Calculated properties

Q: What does HSE12s give for Hf-site Nb (6-fold site) in Ti2Ni-type Hf₂Rh (1/16 substitution)?
A: The DOS within ~0.4 eV of EF is 0.668 states/eV per atom.